Simulation summary

When ZnIn5S8 (No. 216) is calculated with DFT (r2SCAN), the superconducting Tc (mu* = 0.10) is 2.0 K and the superconducting Tc (mu* = 0.16) is 0.63 K.